Calculated properties

crystal, space group, case, functional, remark, result
ditantalum nitride, P-31m, "solute Co atoms, rich limits set by the pure elements or spontaneous vacancies, ignoring other compounds", PBEsol on r2SCAN geometries, not checked against measurements, "equilibrium activation energy of diffusion as an interstitial, from its most stable site (Ta-rich) 2.97 eV; equilibrium activation energy of diffusion as an interstitial, from its most stable site (N-rich) 4.55 eV"
molybdenum mononitride, Pnma, "solute Al atoms, rich limits set by the pure elements or spontaneous vacancies, ignoring other compounds", DFT-r2SCAN, "not checked against measurements; the perfect host can distort, which makes this less sure; this route is in doubt", "equilibrium activation energy of diffusion as an interstitial, from its most stable site (Mo-rich) 9.05 eV; equilibrium activation energy of diffusion as an interstitial, from its most stable site (N-rich) 10.08 eV"
molybdenum disilicide, I4/mmm, "solute Sn atoms, rich limits set by the pure elements or spontaneous vacancies, ignoring other compounds", RPBE on r2SCAN geometries, "not checked against measurements; may not be converged with the cell's size; a lower, disordered structure isn't counted; this route is in doubt", "equilibrium activation energy of diffusion as an interstitial, from its most stable site (Mo-rich) 8.07 eV; equilibrium activation energy of diffusion as an interstitial, from its most stable site (Si-rich) 7.38 eV"
tungsten carbide, P-6m2, "solute Ag atoms, rich limits set by the pure elements or spontaneous vacancies, ignoring other compounds", RPBE on r2SCAN geometries, not checked against measurements, "equilibrium activation energy of diffusion as an interstitial, from its most stable site (W-rich) 9.40 eV; equilibrium activation energy of diffusion as an interstitial, from its most stable site (C-rich) 9.80 eV"
tantalum, P4_2/mnm, solute Co atoms, RPBE on r2SCAN geometries, the same calculation in r2SCAN missed its lab check, "equilibrium activation energy of diffusion as an interstitial, from its most stable site 2.62 eV"
hafnium nitride, Fm-3m, "solute Zn atoms, rich limits set by the pure elements or spontaneous vacancies, ignoring other compounds", RPBE on r2SCAN geometries, not checked against measurements, "equilibrium activation energy of diffusion as an interstitial, from its most stable site (Hf-rich) 7.93 eV; equilibrium activation energy of diffusion as an interstitial, from its most stable site (N-rich) 8.69 eV"
tantalum nitride, P-6m2, "solute W atoms, rich limits set by the pure elements or spontaneous vacancies, ignoring other compounds", DFT-r2SCAN, not checked against measurements, "equilibrium activation energy of diffusion as an interstitial, from its most stable site (Ta-rich) 14.75 eV; equilibrium activation energy of diffusion as an interstitial, from its most stable site (N-rich) 17.41 eV"
Mo2C, Pbcn, "dissolved Ru, rich limits set by the pure elements or spontaneous vacancies, ignoring other compounds", DFT-r2SCAN, "not checked against measurements; a lower, disordered structure isn't counted; this route is in doubt", "equilibrium activation energy of diffusion as an interstitial, from its most stable site (Mo-rich) 5.20 eV; equilibrium activation energy of diffusion as an interstitial, from its most stable site (C-rich) 5.46 eV"
dititanium nitride, P4_2/mnm, "solute W atoms, rich limits set by the pure elements or spontaneous vacancies, ignoring other compounds", DFT-r2SCAN, not checked against measurements, "equilibrium activation energy of diffusion as an interstitial, from its most stable site (Ti-rich) 5.59 eV; equilibrium activation energy of diffusion as an interstitial, from its most stable site (N-rich) 7.79 eV"
titanium disilicide, Fddd, "solute Li atoms, rich limits set by the pure elements or spontaneous vacancies, ignoring other compounds", optB86b-vdW on r2SCAN geometries, not checked against measurements, "equilibrium activation energy of diffusion as an interstitial, from its most stable site (Ti-rich) 2.09 eV; equilibrium activation energy of diffusion as an interstitial, from its most stable site (Si-rich) 1.78 eV"
molybdenum monocarbide, P-6m2, "solute Cu atoms, rich limits set by the pure elements or spontaneous vacancies, ignoring other compounds", RPBE on r2SCAN geometries, not checked against measurements, "equilibrium activation energy of diffusion as an interstitial, from its most stable site (Mo-rich) 4.46 eV; equilibrium activation energy of diffusion as an interstitial, from its most stable site (C-rich) 4.83 eV"
WSi2, I4/mmm, "dissolved Ti, rich limits set by the pure elements or spontaneous vacancies, ignoring other compounds", RPBE on r2SCAN geometries, not checked against measurements; may not be converged with the cell's size; this route is in doubt, "equilibrium activation energy of diffusion as an interstitial, from its most stable site (W-rich) 7.74 eV; equilibrium activation energy of diffusion as an interstitial, from its most stable site (Si-rich) 8.65 eV"
WN, Pm-3m, "dissolved Ag, rich limits set by the pure elements or spontaneous vacancies, ignoring other compounds", DFT-r2SCAN, not checked against measurements, "equilibrium activation energy of diffusion as an interstitial, from its most stable site (W-rich) 4.46 eV; equilibrium activation energy of diffusion as an interstitial, from its most stable site (N-rich) 5.25 eV"
titanium nitride, Fm-3m, "solute Al atoms, rich limits set by the pure elements or spontaneous vacancies, ignoring other compounds", PBEsol on r2SCAN geometries, not checked against measurements, "equilibrium activation energy of diffusion as an interstitial, from its most stable site (Ti-rich) 9.39 eV; equilibrium activation energy of diffusion as an interstitial, from its most stable site (N-rich) 11.93 eV"
zirconium diboride, P6/mmm, "solute Ni atoms, rich limits set by the pure elements or spontaneous vacancies, ignoring other compounds", PBEsol on r2SCAN geometries, not checked against measurements; may not be converged with the cell's size; this route is in doubt, "equilibrium activation energy of diffusion as an interstitial, from its most stable site (Zr-rich) 6.91 eV; equilibrium activation energy of diffusion as an interstitial, from its most stable site (B-rich) 5.88 eV"
ditungsten carbide, P-31m, "solute Ru atoms, rich limits set by the pure elements or spontaneous vacancies, ignoring other compounds", DFT-r2SCAN, not checked against measurements, "equilibrium activation energy of diffusion as an interstitial, from its most stable site (W-rich) 5.25 eV; equilibrium activation energy of diffusion as an interstitial, from its most stable site (C-rich) 5.29 eV"
NiSi, Pnma, "dissolved W, rich limits set by the pure elements or spontaneous vacancies, ignoring other compounds", optB86b-vdW on r2SCAN geometries, not checked against measurements, "equilibrium activation energy of diffusion as an interstitial, from its most stable site (Ni-rich) 3.62 eV; equilibrium activation energy of diffusion as an interstitial, from its most stable site (Si-rich) 4.60 eV"
pentatitanium trisilicide, P6_3/mcm, "solute Ta atoms, rich limits set by the pure elements or spontaneous vacancies, ignoring other compounds", PBEsol on r2SCAN geometries, not checked against measurements, "equilibrium activation energy of diffusion as an interstitial, from its most stable site (Ti-rich) 3.54 eV; equilibrium activation energy of diffusion as an interstitial, from its most stable site (Si-rich) 4.89 eV"
cobalt disilicide, Fm-3m, "solute Mg atoms, rich limits set by the pure elements or spontaneous vacancies, ignoring other compounds", PBEsol on r2SCAN geometries, not checked against measurements, "equilibrium activation energy of diffusion as an interstitial, from its most stable site (Co-rich) 3.16 eV; equilibrium activation energy of diffusion as an interstitial, from its most stable site (Si-rich) 2.59 eV"
zirconium, P6_3/mmc, solute Ru atoms, RPBE on r2SCAN geometries, the same calculation in r2SCAN missed its lab check, "equilibrium activation energy of diffusion as an interstitial, from its most stable site 0.98 eV"
TiB2, P6/mmm, "dissolved Ru, rich limits set by the pure elements or spontaneous vacancies, ignoring other compounds", optB86b-vdW on r2SCAN geometries, not checked against measurements; may not be converged with the cell's size; this route is in doubt, "equilibrium activation energy of diffusion as an interstitial, from its most stable site (Ti-rich) 7.03 eV; equilibrium activation energy of diffusion as an interstitial, from its most stable site (B-rich) 10.32 eV"
niobium nitride, P-6m2, "solute W atoms, rich limits set by the pure elements or spontaneous vacancies, ignoring other compounds", DFT-r2SCAN, not checked against measurements; this route is in doubt, "equilibrium activation energy of diffusion as an interstitial, from its most stable site (Nb-rich) 13.28 eV; equilibrium activation energy of diffusion as an interstitial, from its most stable site (N-rich) 15.94 eV"